Calculations on negative charge carriers (e⁻) in Al5Sb3Te3 (#25) with HSE06 + SOC yield a S (300 K, doping 1e+18 cm⁻³) of -435 uV/K, a S (300 K, doping 1e+19 cm⁻³) of -266 uV/K, a S (300 K, doping 1e+20 cm⁻³) of -140 uV/K and a S (300 K, doping 1e+21 cm⁻³) of -50 uV/K.
Calculations on ErTlP2Se6 (#4) with r²SCAN+rVV10 yield a mean Tl on-site force constant of 27 N/m, a mean Er on-site force constant of 101 N/m, a mean P on-site force constant of 297 N/m and a mean Se on-site force constant of 120 N/m.
Calculations on CuLaBaO4 (#107) with DFT-r2SCAN yield a vibrational Helmholtz energy A_vib at 50 K of 49 meV atom⁻¹, a vibrational Helmholtz energy A_vib at 100 K of 46 meV atom⁻¹, a vibrational Helmholtz energy A_vib at 200 K of 34 meV atom⁻¹, a vibrational Helmholtz energy A_vib at 298 K of 12 meV atom⁻¹, a vibrational Helmholtz energy A_vib at 600 K of -93 meV atom⁻¹ and a vibrational Helmholtz energy A_vib at 1000 K of -291 meV atom⁻¹.
With r²SCAN and r²SCAN+rVV10, we obtain for Sn6TiF16 (#15) a static dielectric constant of 22.2.
Calculations on negative charge carriers (e⁻) in ordered Sb2Se2.625S0.375 (#2) with r²SCAN + SOC (remark: The undoped crystal's own electrons and holes change the coefficient by 10 μV/K or more up to 10¹⁸ per cm³ at 900 K, and the second set's often at heavier doping and lower temperature too. Those values hang on the gap, and on giving electrons and holes the same relaxation time. r2SCAN usually makes a gap too narrow) yield a S (900 K, doping 1e+18 cm⁻³) of -599 uV/K, a S (900 K, doping 1e+19 cm⁻³) of -432 uV/K, a S (900 K, doping 1e+20 cm⁻³) of -236 uV/K and a S (900 K, doping 1e+21 cm⁻³) of -57 uV/K.
With DFT-r2SCAN, we obtain for half-Heusler SnPtZr (at 600 K) a phononic part of the thermal conductivity of 7.9 W m-1 K-1, a lattice thermal conductivity κl in the absence of isotopic disorder of 8.1 W m-1 K-1, a lattice thermal conductivity at a crystallite size of 100 nm of 5.5 W m-1 K-1, a thermal diffusivity of the lattice of 4.2 mm²/s, a volumetric heat capacity at constant volume of 1.89 MJ/(m³ K) and a heat-capacity-weighted phonon–phonon linewidth in per cent of frequency of 0.80.
Calculations on Ni3Mg2P (#166) with DFT-r2SCAN yield a resistivity temperature coefficient α at 300 K of 0.39 % per K, a resistivity ρ at T = 77 K of 1.7 μΩ·cm, an electrical resistivity ρ at 300 K of a 8 nm wire oriented along the most favourable of the three axes of 15 μΩ·cm, a current-weighted electron mean free path at 300 K of 7.3 nm, a Drude relaxation time at 300 K of 12 fs and a κel at 300 K from the Wiedemann–Franz relation of 46 W m-1 K-1.
Calculations on AlSiP (#156) with DFT-r2SCAN yield a wavenumber of the most intense Raman band of 499 cm^-1, a percentage of the total Raman spectral area in the strongest line of 35, an absolute Raman scattering efficiency of the strongest line of 580 ×10⁻⁹ per cm per sr, a differential Raman cross section per unit volume summed over all lines of 1600 ×10⁻⁹ per cm per sr and an average electronic dielectric constant of 8.94.